BaLa2O5Pt (space group P4/mbm) was studied in HSE, where its calculated minimum direct band gap equals 3.96 eV.
Sn3WO6 (space group R-3) was studied in HSE, where its calculated minimum direct band gap equals 1.65 eV, its density equals 7.05 g/cm³ and its energy above the lowest-energy combination of other phases equals 141 meV/atom.
Within HSE, TlIn5S6 (space group P21/m) is found to have a calculated minimum direct band gap of 1.83 eV and a calculated band-gap energy (incl. SOC) of 1.70 eV.
Within HSE, kesterite Ag2Se4SiZn is found to have a calculated minimum direct band gap of 2.01 eV.
Within HSE, MoO4Zr (space group C2/m) is found to have a calculated minimum direct band gap of 1.17 eV and a calculated band-gap energy (incl. SOC) of 0.69 eV.
CaCrO4·H2O (space group Pbca) was studied in PBE0, where its calculated minimum direct band gap equals 5.28 eV, its density equals 2.79 g/cm³ and its energy above the lowest-energy combination of other phases equals 15 meV/atom. Experiment gives CaCrO4·H2O (Pbca) a density of 2.79 g/cm³.
CaO28Ta8Zn7 (space group C2) was studied in r2SCANh, where its calculated minimum direct band gap equals 4.92 eV, its calculated band-gap energy (incl. SOC) equals 4.91 eV, its density equals 6.81 g/cm³ and its energy above the lowest-energy combination of other phases equals 104 meV/atom.
Within HSE, Nb2O15Sb4 (space group P2_1) is found to have a calculated minimum direct band gap of 3.47 eV.
N3ScW (space group C2/c) was studied in HSE, where its calculated minimum direct band gap equals 2.99 eV and its calculated band-gap energy (incl. SOC) equals 2.89 eV.
AsBa4Br5 (space group Immm) was studied in HSE, where its calculated minimum direct band gap equals 2.24 eV and its calculated band-gap energy (incl. SOC) equals 2.19 eV.
Within HSE, BaO3Sn2 (space group C2/c) is found to have a calculated minimum direct band gap of 2.20 eV.
LaSiTe3 (space group P2_1/c) was studied in HSE, where its calculated minimum direct band gap equals 2.23 eV and its calculated band-gap energy (incl. SOC) equals 1.79 eV.
Within HSE, As4BeCdSn2 (space group I-42m) is found to have a calculated minimum direct band gap of 0.67 eV and a calculated band-gap energy (incl. SOC) of 0.55 eV.
Within r2SCAN+U, LiNiO8Te2 (space group P-1) is found to have a calculated minimum direct band gap of 1.08 eV.
Ge38Sb7PI8 (space group R3) was studied in HSEsol, where its calculated minimum direct band gap equals 1.81 eV, its calculated band-gap energy (incl. SOC) equals 1.66 eV, its density equals 6.17 g/cm³ and its energy above the lowest-energy combination of other phases equals 3 meV/atom.
Within HSE, F3Ge2HIn4O9 (space group Pc) is found to have a calculated minimum direct band gap of 3.98 eV.
Within HSE, ordered Mg0.25Zn0.75Se (space group I-42m) is found to have a calculated minimum direct band gap of 2.69 eV.
AsHgP (space group R3m) was studied in HSE, where its calculated minimum direct band gap equals 1.57 eV.
Ga2GeO5 (space group P-1) was studied in HSE, where its calculated minimum direct band gap equals 4.76 eV.
Within HSE, Bi2O2S (bismuth oxysulphide) (space group Pnnm) is found to have a calculated minimum direct band gap of 2.10 eV, a density of 8.95 g/cm³ and an energy above the lowest-energy combination of other phases of 0 meV/atom.
Within HSE, monoclinic zinc tungsten oxide is found to have a calculated minimum direct band gap of 4.44 eV and a calculated band-gap energy (incl. SOC) of 4.41 eV.
K2O8Se2Sr (space group R-3m) was studied in HSE, where its calculated minimum direct band gap equals 6.09 eV and its calculated band-gap energy (incl. SOC) equals 6.09 eV.
Within HSE, CaGeMgO4 olivine is found to have a calculated minimum direct band gap of 5.59 eV, a density of 3.71 g/cm³ and an energy above the lowest-energy combination of other phases of -6 meV/atom.
Pd2Se3 (space group Pmmn) was studied in HSE, where its calculated minimum direct band gap equals 1.02 eV.